Computed values

r2SCAN meta-GGA gives Ta<sub>5</sub>Rh intermetallic (space group P4/mmm) (-2% (001) biaxial strain) a softest optical mode frequency at q = 0 (negative if unstable) of 77.48 cm-1.